Simulation summary

* MnAlF5 in Immm, +0.8% biaxial strain in the (100) plane: DFT-HSE06 computed band-gap energy 5.9 eV